## rutile stannic oxide, Fe replacing Sn, charge +1, spin 3/2, about D2h symmetry, nucleus: Sn with 6 O at 2.05 to 2.15 Å, 3.72 Å from the atom with the most spin, mean of 4 alike
DD-PBE0 on HSE06 geometries results
remark: the ground state is unsure; the isotropic part lacks core polarization
a_iso(¹¹⁹Sn): -30.3 MHz
A_dip(¹¹⁹Sn) (A∥ = A_iso + 2A_dip): -0.77 MHz